First-principles data

1. CaSb in P6₃/mmc, under biaxial strain of +1.5% in the (0001) plane: TPSSh average in-plane normal stress (+ tensile, − compressive) 1.205 GPa
2. Ta2Pd in I4/mcm, on the lattice of Ta2Ni: DFT (LDA) density of states within about 0.2 eV of the Fermi energy 0.928 states/eV per atom
3. Hf₂Pt₂S₃Se₅ in P3m1, [1-100] axis strained uniaxially by +2%: PET-MAD-S 1.6+D3(BJ) (machine-learned potential) E(ε) − E(0) 3.257 meV atom⁻¹, uniaxial stress (tension positive) 2.351 GPa
4. Sr2WTiO6 in C2/m: TM formation energy -2.9 eV/atom
5. LiTaPt₂ in P4/mmm: DFT-PBEsol single-crystal elastic constant C44 111.5 GPa, Poisson's ratio from the Hill-averaged bulk and shear moduli 0.258, longitudinal wave velocity of the polycrystalline aggregate 3.957 km/s, transverse elastic wave velocity in the polycrystal 2.261 km/s, Debye temperature ΘD from the average sound velocity 308.6 K
6. Fe₇Ga in I4/mmm: DFT (r2SCAN) magnetization M 2.2 Bohr magnetons per atom
7. Al₅P₂AsSb₂ in Imm2: DFT (r2SCAN) longitudinal wave velocity of the polycrystalline aggregate 5.995 km/s, transverse elastic wave velocity in the polycrystal 3.425 km/s, Debye temperature ΘD from the average sound velocity 391.1 K
8. Ta₄Nb₇ in P-1, under biaxial strain of -1% in the (001) plane: DFT-PBEsol atomic volume 17 Å^3/atom
9. TiNi₂Ga in P4/mmm: DFT-PBEsol bulk modulus B 171 GPa
10. NbW₂ in Fd-3m, at the lattice parameters of ZrW₂: DFT-PBEsol Poisson's ratio from the Hill-averaged bulk and shear moduli 0.349, longitudinal wave velocity of the polycrystalline aggregate 4.599 km/s, transverse elastic wave velocity in the polycrystal 2.214 km/s, Debye temperature ΘD from the average sound velocity 281.9 K
11. Nb₆C in P-31m: DFT (LDA) density of states within about 0.2 eV of the Fermi energy 0.986 states/eV per atom
12. Ca6MoWO12 in R-3: hybrid DFT (HSE06) calculated minimum direct energy gap 4.165 eV